Within HSE, PbW3 [Pm-3n] is found to have a density of electronic states g(E) within roughly 0.2 eV on either side of the Fermi level of 0.428 states/eV per atom.